{"formula": "zinc-blende GeSi", "case": "interstitial phosphorus atom", "xc": "DFT (r2SCAN)", "nearest-neighbour P–Si distance, charge state 0 [Å]": 2.18, "nearest-neighbour P–Si distance, charge state -1 [Å]": 2.12}
{"formula": "disilicon dinitride oxide", "sg": "Cmc2₁", "case": "phosphorus substitutional on oxygen", "xc": "hybrid DFT (HSE06)", "nearest-neighbour P–Si distance, charge state 0 [Å]": 2.16, "P off-site displacement, q = 0 [Å]": 0.95, "nearest-neighbour P–Si distance, charge state -1 [Å]": 2.10, "P off-site displacement, q = -1 [Å]": 0.93}
{"formula": "beta-Si3N4", "sg": "P63/m", "case": "P on N's site, on the 6h site with 3 Si neighbours at a mean 1.74 Å", "xc": "DFT (r2SCAN)", "remark": "this charge state isn't settled", "nearest-neighbour P–Si distance, charge state -4 [Å]": 2.13, "P off-site displacement, q = -4 [Å]": 1.97}